compound  symmetry  system  theory  remark  result
wurtzite AlN with 25% Mg and 12.5% Ta on the cation sublattice  -  (0001) film at -3% biaxial strain, one quasi-random Al30Mg12Ta6N48 cell, single domain  LDA  not checked against measurements  C11 330 GPa; C12 161 GPa; C13 119 GPa; C33 300 GPa; C44 71 GPa
gaseous GeF2  -  name: difluorogermylene  ωB97M-V without VV10//ωB97X-D3(BJ)  -  permanent electric dipole moment 2.74 D
the reaction CH3* → CH2* + H* on Ir(111)  -  -  RPBE//rev-vdW-DF2  not checked against measurements  ΔEr (each adsorbed species calculated separately) 0.06 eV
bare CoSi2(111), ending in a Si-Co-Si trilayer  -  surface Co atom (bonded to 7 Si, and to Si of the adsorbate; 0.5 Å below the adsorbate-free surface's top heavy atom) beside intact adsorbed SiCl2, coverage 0.91 per nm²  RPBE ΔSCF on r2SCAN+rVV10 geometries  its lab check passed, but had no case like this; its calibration, in a metal, may not carry over  binding energy of the Co 2p3/2 photoemission line (zero at the Fermi level, calibrated using one measured line) 778.60 eV
reaction ZrH2Cl2⁺(g, rearranged) → ZrHCl2(g) + H⁺(g)  -  -  ωB97M-V//ωB97X-D3(BJ)  not checked against measurements  energy of dissociation at 0 K 8.02 eV
Ru(0001) (clean surface)  -  reaction [C4H10O3P]* + HfI4 → I* + [C4H10O3P]HfI3* at a full inhibitor layer of butylphosphonic acid (bound by BuPO3H2 → PC4H10O3* + ½ H2; 5.7 per nm²), less one molecule per cell,, 1.57 nm² cell, gas at 10 Pa  transition-state theory on rev-vdW-DF2//r2SCAN+rVV10  not checked against measurements; a chelated product may be lower; from a constrained structure, not a true saddle; includes a rearrangement of the surface; the reference layer relaxed to a lower form; the top may be a constrained point on the way into the layer; with estimated vibrations  decadic logarithm of the reverse reaction rate constant, k in s⁻¹, at 250 °C -11.0
gaseous W(iPr)Cl5⁻  -  doublet, anion of: pentachloro(isopropyl)tungsten  ωB97X-D3(BJ)  -  ZPE 2.726 eV
surface of amorphous InGaZnO4, initially clean, with HF adsorbed at an areal density of 1.7 nm⁻²  -  1.16 nm² cell  HSE06//r2SCAN+rVV10  a rebuilt layer, which a real surface needn't reach; one patch of a glass that a learned potential made  E_VBM − E_vac for the upper half of the slab -7.58 eV; vacuum-referenced CBM projected on the upper half of the slab -4.45 eV
AlCl3 adsorbed on bare Ag(111)  -  coverage 0.87 per nm², intact  vdW-DF2  -  minimum Al-Ag distance between adsorbate Al and surface Ag 2.69 Å
hydroxylated (-111) face of monoclinic-phase HfO2 bearing 2.3 terminal and 2.3 bridging OH groups per square nanometer  -  Cl atom (in Cl2Hf; bonded to Hf, and to Hf of the surface) of the adsorbed product of the step O-H* + O-HfCl3* → (O)2HfCl2* + HCl (earlier: HfCl4 binds at O-H and loses Cl as HCl), coverage 0.76 per nm²  PBEsol ΔSCF on r2SCAN+rVV10 geometries  not checked against measurements; the product may have lower forms  Cl 2p3/2 CLS vs. Hf-bonded Cl in gas-phase HfCl4 -1.54 eV
gas-phase reaction Pt(MeCp)Me3 + H2 → PtHMe3 + MeCpH  -  -  ωB97M-V//PBE0-D3(BJ)  not checked against measurements; a species has a lower, rearranged form  ΔH_298K for the reaction 169.9 kJ mol⁻¹; Gibbs free energy of reaction at 298 K and 1 bar 147 kJ mol⁻¹; Gibbs free energy of reaction at 500 K and 1 bar 132 kJ mol⁻¹; Gibbs free energy of reaction at 700 K and 1 bar 118 kJ mol⁻¹
gas-phase dissociative ionization e⁻ + iPrNH2 → (CH3)2CNH2⁺ + H + 2 e⁻  -  parent molecule: isopropylamine  PBE0-D3(BJ)//ωB97X-D3(BJ)  -  0 K thermochemical threshold energy 8.93 eV
amorphous Al2O3 (7.2 OH/nm²) after the reaction Mo(C6H6)2 → Mo(C6H6)* + C6H6  -  H2 adsorbed, 1.11 nm² cell, gas at 10 Pa  transition-state theory on HSE06-D3(BJ)//r2SCAN+rVV10  not checked against measurements; one patch of a glass that a learned potential made; the precursor's own reaction is doubtful; the slab has a lower form  log10(θ) at adsorption-desorption equilibrium for the intact molecule, 250 °C, reactions ignored -7.4
a single Ir adatom on Co(10-10)  -  -  r2SCAN+rVV10  this method missed its lab check on barriers  ΔE_hop, second easiest direction 1.429 eV; exchange-mechanism migration barrier of the adatom at the surface 0.822 eV
wurtzite Al0.75Sc0.25N doped with 16.7% Y on the cation sites  -  (0001) film at 0% biaxial strain, one quasi-random Al28Sc12Y8N48 cell  LDA  the same calculation in r2SCAN+rVV10 missed its lab check  ε∞ (E ⊥ c) 5.69; ε∞ (E ∥ c) 5.92
gas-phase silylation reaction Mo(N(CH3)2)4 + SiH4 → Mo(N(CH3)2)3(SiH3) + HN(CH3)2  -  -  ωB97M-V//ωB97X-D3(BJ)  not checked against measurements; a ground state's spin is unsure  298 K reaction enthalpy 57.5 kJ mol⁻¹; ΔGr at 1 bar and 100 °C 32.7 kJ mol⁻¹; ΔGr at 1 bar and 200 °C 26.2 kJ mol⁻¹; ΔGr at 1 bar and 300 °C 19.7 kJ mol⁻¹; ΔGr at 1 bar and 400 °C 13.2 kJ mol⁻¹
zinc blende GaN co-doped with 8.33% Zn and 8.33% Ti on the cation sites  -  stress-free, one quasi-random Ga40Zn4Ti4N48 cell  r2SCAN+rVV10  -  effective coordination number around Ga 4.0; average bond distance of Ga to its bonded neighbors 1.945 Å; effective coordination number around Ti 4.0; average bond distance of Ti to its bonded neighbors 1.922 Å; effective coordination number around Zn 4.0; average bond distance of Zn to its bonded neighbors 2.019 Å
surface reaction RhO2_ads → RhO_ads + O_ads on single-crystal Rh(211)  -  -  harmonic transition-state theory on r2SCAN+rVV10//rev-vdW-DF2  the same calculation in rev-vdW-DF2 missed its lab check on barriers; the slab's lower magnetic state isn't used  decadic logarithm of the forward rate coefficient in s⁻¹ at 200 °C 9.8; decadic logarithm of the forward rate coefficient in s⁻¹ at 300 °C 10.3; decadic logarithm of the forward rate coefficient in s⁻¹ at 400 °C 10.7; common logarithm of the rate constant of the back reaction in s⁻¹ per site, at 300 °C and unit coverages 8.1
Si/Ti-terminated C54-TiSi2(131) with one Si atom 0.5 Å below the surface replaced by O  -  axes a < b < c, O relaxes off the site  RPBE on rescaled rev-vdW-DF2 geometries  the same calculation in rev-vdW-DF2 missed its lab check on pure metals  energy to replace one silicon atom with oxygen, using gaseous H2O minus H2 as the source and solid silicon as the sink 0.06 eV; energy change on moving the impurity to this site from an equivalent site 4.6 Å below the surface -2.07 eV
the gas-phase dissociative ionization e⁻ + Ir(CO)2(NO) → Ir(CO)(NO)⁺ + CO + 2 e⁻  -  -  CCSD(T)//ωB97X-D3(BJ)  not checked against measurements; some of this molecule's thresholds have a large triples correction; spin-contaminated  0 K thermochemical threshold energy 10.24 eV
indium zinc oxide (amorphous, 5 In per 1 Zn)  -  In atom (bonded to 5 O and 1 H; to 5 O without the defect; 2.33 Å from the defect) at interstitial H (charge -1; as H on metal; nearest metals In at 1.9 Å, In at 2.3 Å, Zn at 2.6 Å, Zn at 2.9 Å and In at 3.2 Å)  HSE06 on r2SCAN geometries  such values missed their lab check, which had only other elements; a learned potential made the glass; usually not the lowest form at this charge  ¹¹⁵In quadrupolar coupling constant C_Q -246 MHz
W(110) (clean surface)  -  reaction MoCl5 → MoCl4* + Cl* at a full inhibitor layer of trimethoxy(propyl)silane (bound by Si(nPr)(OMe)3 → SiC5H13O2* + CH2O* + ½ H2; 2.0 per nm²), 1.48 nm² cell, gas at 10 Pa  transition-state theory on optB88-vdW//r2SCAN+rVV10  not checked against measurements; an unconfirmed saddle; the reference layer relaxed to a lower form; with estimated vibrations  Arrhenius activation energy Ea with the adsorbed state as initial state, T = 400 °C 0.90 eV; log10 of the first-order rate constant for reaction of the adsorbed species, in s⁻¹, at 400 °C 6.4; decadic logarithm of the reverse reaction rate constant, k in s⁻¹, at 400 °C 10.7; log₁₀ of the forward reaction rate per surface site (s⁻¹) at 400 °C, back reaction ignored 4.1
siloxane-bridged (0001) surface of α-quartz SiO2, initially bare, after substitution of 2 F for each of 2.8 O atoms per nm²  -  1.44 nm² cell  r2SCAN+rVV10  a rebuilt layer, which a real surface needn't reach  broken back-bond count per simulation cell 1
3R-stacked bilayer WSe2 (AbA BcB)  -  under a vertical pressure of 8 GPa, sites lettered from the bottom, anions in capitals  HSE06 on r2SCAN+rVV10 geometries  not checked against measurements  calculated electronic band gap 1.30 eV
Ga-doped monoclinic ZrO2 (P21/c) with Ga on 6.25% of cation sites and charge-compensating vacancies on 1.56% of O sites  -  clamped to the polar phase's (111) plane at +1% biaxial strain, in its own lowest orientation, one quasi-random Zr30Ga2O63 cell  PBEsol  not checked against measurements  shortest edge length of the pseudo-cubic unit cell 4.935 Å; intermediate pseudo-cubic cell parameter 5.100 Å; largest of the three pseudocubic cell lengths 5.276 Å
H-terminated Si(001)-(2×1)  -  reaction H* + H* → H2(g) (recombinative desorption) at facing atoms of two dimer rows (Si-H and Ge-H), 2.36 nm² cell  r2SCAN+rVV10  this method missed its lab check on barriers; the path was followed in a higher electronic state  activation energy 2.34 eV; ΔE‡_rev (adsorbed products) 0.31 eV
gas-phase dissociative electron attachment e⁻ + CF3CF=CH2 → CF3⁻ + CH2=CF  -  parent molecule: 2,3,3,3-tetrafluoropropene  CCSD(T)//ωB97X-D3(BJ)  not checked against measurements  0 K thermochemical threshold energy 2.84 eV
TiN(111) with a complete O monolayer at the would-be N positions and 1/3 ML of H bound to O  -  C atom (in C5H14AlO; bonded to H, O and 2 C) of reacted AlMe2(OiPr) (turned into C5H14AlO (with H from the slab, on O)), coverage 1.08 per nm²  r2SCAN on r2SCAN+rVV10 geometries  an idealized termination; other products may be lower  Bader charge on C in the ground state 0.47 e
one Zn atom on a substrate-free 1H-MoSe2 single layer with an isolated Se vacancy in the upper atomic plane of Se  -  -  rev-vdW-DF2 on r2SCAN+rVV10 geometries  not checked against measurements  penetration barrier from above, relative to the landing site 3.91 eV; energy barrier for penetration through the sheet from below, measured from the landing site 3.31 eV
interstitial H near the interface of orthorhombic Hf0.5Zr0.5O2(100) on amorphous SiO2  -  1.4 Å into the amorphous SiO2 from interface 2, bonded to 1 O at charge +1, bonded to 1 Hf + 1 Zr at charge -1  HSE06  one site in one model; its depth differs with its charge  net spin moment, q = -1 0.00 Bohr magnetons; d(H–Zr), shortest bond of the H atom, q = -1 1.97 Å; partial charge of the hydrogen atom from intrinsic atomic orbitals, charge state -1 -0.25 e
(0001) surface of GaN with three quarters of the outermost gallium atoms bonded to NH2 and the remainder to NH3  -  band of the N-H stretch of hydrogen-bonded NH3 bonded to Ga (mixed with the N-H stretch of hydrogen-bonded NH2 bonded to Ga; the highest in wavenumber of 3 such; 3 modes per cell), 1.0 nm² cell  rev-vdW-DF2  the slab has an unscreened polarization field  intensity-weighted centroid of the harmonic frequencies 3239 1/cm
diamond cubic Si  Fd-3m, no. 227  Ag on a lattice site (Ag_Si), charge -2, spin 1/2, about C1 symmetry, nucleus: Si with 4 Si at 2.36 to 2.37 Å, 7.64 Å from the atom with the most spin  PBEsol on HSE06 geometries  the isotropic part lacks core polarization  isotropic part of the ²⁹Si hyperfine tensor -34.2 MHz; ²⁹Si anisotropic hyperfine parameter b (with A∥ = a + 2b) -2.62 MHz